With r²SCAN, we obtain for Ti6C2N (C2/m) a mass density of 4.61 g/cm³, a signed distance to the hull of all other phases (positive above) of 25 meV per atom, an E_coh of 6.31 eV atom⁻¹ and a DOS at the Fermi level of 0.48 per eV per atom.

Calculations on Bi₁₇Sc₆AlO₃₆ (P1) with r2SCANh yield a calculated Eg^dir of 3.40 eV, a calculated SOC-corrected band gap of 3.06 eV and a mass density of 7.87 g/cm³.

Calculations on Ni₅GeAs (P4/mmm) with r²SCAN yield a V/N of 11.9 Å³ per atom.

With r²SCAN, we obtain for a HfPd₃(110) slab (Pm3̄m) a specific surface energy of 2.04 J m-2.